{"compound": "vacancy-compensated antipolar Pbca-ZrO2 (12.5 cation% Al, 6.25 cation% Si, 3.12% of O sites vacant)", "system": "fully relaxed, single Zr26Al4Si2O62 SQS", "method": "HSE06 on r2SCAN+rVV10 geometries", "remark": "not checked against measurements; the polar phase is strongly distorted", "highest filled level relative to the polar Pca21 phase's (aligned at the anions) [eV]": 0.24, "lowest empty level relative to the polar Pca21 phase's (aligned at the anions) [eV]": 0.27}
{"compound": "La/Sc co-doped o-HfO2 (nonpolar Pbcn, 6.25 cation% La, 6.25 cation% Sc, 3.12% of O sites vacant for charge compensation)", "system": "fully relaxed, single Hf28La2Sc2O62 SQS", "method": "HSE06 on r2SCAN+rVV10 geometries", "remark": "not checked against measurements", "highest filled level relative to the polar Pca21 phase's (aligned at the anions) [eV]": -0.38, "lowest empty level relative to the polar Pca21 phase's (aligned at the anions) [eV]": -0.39}
{"compound": "O-deficient, Pb-doped monoclinic HfO2 (P21/c), 3.12% of cation sites holding Pb and 1.56% of O sites empty for charge neutrality", "system": "fully relaxed, single Hf31PbO63 SQS", "method": "HSE06 on r2SCAN+rVV10 geometries", "remark": "not checked against measurements", "highest filled level relative to the polar Pca21 phase's (aligned at the anions) [eV]": 0.08, "lowest empty level relative to the polar Pca21 phase's (aligned at the anions) [eV]": -0.09}
{"compound": "monoclinic (P21/c) Hf0.5Zr0.5O2", "system": "stress-free, one quasi-random Hf16Zr16O64 cell", "method": "HSE06 on r2SCAN+rVV10 geometries", "remark": "not checked against measurements", "highest filled level relative to the polar Pca21 phase's (aligned at the anions) [eV]": 0.02, "lowest empty level relative to the polar Pca21 phase's (aligned at the anions) [eV]": -0.31}
{"compound": "vacancy-compensated antipolar Pbca-ZrO2 (3.12 cation% Y, 3.12 cation% Ga, 1.56% of O sites vacant)", "system": "fully relaxed, single Zr30YGaO63 SQS", "method": "HSE06 on r2SCAN+rVV10 geometries", "remark": "not checked against measurements", "highest filled level relative to the polar Pca21 phase's (aligned at the anions) [eV]": -0.16, "lowest empty level relative to the polar Pca21 phase's (aligned at the anions) [eV]": 0.05}
{"compound": "non-polar orthorhombic (Pbcn) HfO2 with Cd on 9.38% of the cation sites and compensating vacancies on 4.69% of the O sites", "system": "stress-free, one quasi-random Hf29Cd3O61 cell", "method": "HSE06 on r2SCAN+rVV10 geometries", "remark": "not checked against measurements", "highest filled level relative to the polar Pca21 phase's (aligned at the anions) [eV]": -0.29, "lowest empty level relative to the polar Pca21 phase's (aligned at the anions) [eV]": -0.29}
{"compound": "C-doped antipolar orthorhombic Pbca HfO2 with 6.25% of the cation sites occupied by C", "system": "fully relaxed, single Hf30C2O64 SQS", "method": "HSE06 on r2SCAN+rVV10 geometries", "remark": "not checked against measurements", "highest filled level relative to the polar Pca21 phase's (aligned at the anions) [eV]": -0.05, "lowest empty level relative to the polar Pca21 phase's (aligned at the anions) [eV]": -0.14}
{"compound": "non-polar orthorhombic (Pbcn) Hf0.5Zr0.5O2 with Ce on 3.12% of the cation sites", "system": "stress-free, one quasi-random Zr16Hf15CeO64 cell", "method": "HSE06 on r2SCAN+rVV10 geometries", "remark": "not checked against measurements", "highest filled level relative to the polar Pca21 phase's (aligned at the anions) [eV]": -0.34, "lowest empty level relative to the polar Pca21 phase's (aligned at the anions) [eV]": -0.13}
{"compound": "tetragonal P42/nmc HfO2 with Mg substituting 9.38% of the cation sites and charge-compensating vacancies on 4.69% of the O sites", "system": "fully relaxed, single Hf29Mg3O61 SQS", "method": "HSE06 on r2SCAN+rVV10 geometries", "remark": "not checked against measurements; the tetragonal cell is distorted, and is tetragonal only on average; nearer to cubic than to tetragonal", "highest filled level relative to the polar Pca21 phase's (aligned at the anions) [eV]": -0.23, "lowest empty level relative to the polar Pca21 phase's (aligned at the anions) [eV]": 0.52}
{"compound": "tetragonal (P42/nmc) HfO2 with Al on 12.5% of the cation sites and Ta on 12.5% of the cation sites", "system": "stress-free, one quasi-random Hf24Al4Ta4O64 cell", "method": "HSE06 on r2SCAN+rVV10 geometries", "remark": "not checked against measurements; the tetragonal cell is distorted, and is tetragonal only on average", "highest filled level relative to the polar Pca21 phase's (aligned at the anions) [eV]": -0.22, "lowest empty level relative to the polar Pca21 phase's (aligned at the anions) [eV]": -0.27}
{"compound": "tetragonal (P42/nmc) Hf0.5Zr0.5O2 with V on 6.25% of the cation sites and N on 3.12% of the anion sites", "system": "stress-free, one quasi-random Hf15Zr15V2O62N2 cell", "method": "HSE06 on r2SCAN+rVV10 geometries", "remark": "not checked against measurements", "highest filled level relative to the polar Pca21 phase's (aligned at the anions) [eV]": 0.00, "lowest empty level relative to the polar Pca21 phase's (aligned at the anions) [eV]": 0.37}
{"compound": "ZrO2:Ce (space group P42/nmc, 12.5 at.% Ce on a cation basis, dopants successively filling neighboring cation planes ⊥ the polar phase's a axis)", "system": "supercell of Zr28Ce4O64, σij = 0 for all components", "method": "HSE06 on r2SCAN+rVV10 geometries", "remark": "not checked against measurements", "highest filled level relative to the polar Pca21 phase's (aligned at the anions) [eV]": -0.09, "lowest empty level relative to the polar Pca21 phase's (aligned at the anions) [eV]": 0.16}
{"compound": "non-polar orthorhombic (Pbcn) Hf0.5Zr0.5O2 with Te on 3.12% of the cation sites", "system": "stress-free, one quasi-random Zr16Hf15TeO64 cell", "method": "HSE06 on r2SCAN+rVV10 geometries", "remark": "not checked against measurements", "highest filled level relative to the polar Pca21 phase's (aligned at the anions) [eV]": 0.01, "lowest empty level relative to the polar Pca21 phase's (aligned at the anions) [eV]": 0.07}
{"compound": "tetragonal P42/nmc ZrO2 with Lu substituting 12.5% of the cation sites and charge-compensating vacancies on 3.12% of the O sites", "system": "fully relaxed, single Zr28Lu4O62 SQS", "method": "HSE06 on r2SCAN+rVV10 geometries", "remark": "not checked against measurements", "highest filled level relative to the polar Pca21 phase's (aligned at the anions) [eV]": -0.03, "lowest empty level relative to the polar Pca21 phase's (aligned at the anions) [eV]": 0.33}
{"compound": "monoclinic P21/c ZrO2 doped with 12.5% Ti on the cation sites", "system": "fully relaxed, single Zr28Ti4O64 SQS", "method": "HSE06 on r2SCAN+rVV10 geometries", "remark": "not checked against measurements", "highest filled level relative to the polar Pca21 phase's (aligned at the anions) [eV]": 0.02, "lowest empty level relative to the polar Pca21 phase's (aligned at the anions) [eV]": 0.03}
{"compound": "monoclinic P21/c HfO2 doped with 6.25% Si on the cation sites", "system": "fully relaxed, single Hf30Si2O64 SQS", "method": "HSE06 on r2SCAN+rVV10 geometries", "remark": "not checked against measurements", "highest filled level relative to the polar Pca21 phase's (aligned at the anions) [eV]": 0.02, "lowest empty level relative to the polar Pca21 phase's (aligned at the anions) [eV]": -0.20}